Simulation summary

DFT-HSE06 predicts that Co2RhSc3(101) (space group P4/mmm) (8.9 Å film) has a calculated band gap E_g of 0.00 eV.
PET-OMat-S+D3(BJ) (machine-learned potential) gives BiCuSrSe3(010) (space group P21/m) (8.2 Å film) a surface formation energy of 0.68 J m⁻².
DFT (LDA) predicts that an Al_Ge center (site 4 of 5) in Ge5Si2C (space group Pm) (10% Al) has an electronic DOS in a window of about ±0.4 eV centered on the Fermi energy of 0.194 states/eV per atom.
PET-OMat-S (machine-learned potential) predicts that an Ag_Cu center (site 2 of 2) in VCu3S2Te2 (space group Cmm2) (1 in 12) has a substitution energy of 0.35 eV.
DFT-HSE06 gives K3B6O10Cl (space group R3m) a calculated largest E_g near the Fermi energy of 6.913 eV and a calculated E_LUMO − E_HOMO of 6.913 eV.
r2SCAN+D3(BJ) predicts that a neutral Po-on-Se antisite in Po2Bi2Se (space group R-3m) (35-atom cell) has an average outward displacement of the defect's nearest neighbors of 0.126 angstrom and a maximum host-atom displacement Δr_max of 0.129 angstrom.
rev-vdW-DF2 predicts that Sb substituting for Os in OsBr4 (space group Cmmm) (1 in 6) (remark: doubtful: the moment doesn't fit the electron count, so bands are partly filled on this k-mesh) has a cell spin magnetic moment of 2.812 μ_B and a maximum local spin moment of 1.278 μ_B.
DFT-r2SCAN gives CoNiW2P4 (space group P-3m1) a V/N of 13.2 Å3/atom.
DFT-r2SCAN gives Pd5Pt2Fe2(010) (space group C2/m) (3.8 Å film) (remark: doubtful: the result may have an error that comes from the set-up or the analysis) a maximum local spin moment of 3.534 μ_B.
MS-PBEl gives CaPb3Cu4As4F4 (space group I4mm) (remark: doubtful: it includes the strain energy of another functional's geometry) a formation energy of -0.99 eV/atom.
DFT-HSE06 gives V2Ta2C3(001) (space group C2/m) (5.0 Å film) an electronic DOS in a window of about ±0.2 eV centered on the Fermi energy of 0.249 states/eV per atom.
r2SCAN+rVV10 predicts that Nb2Sn2PtS10 (space group Cm) has a formation energy of -0.79 eV/atom.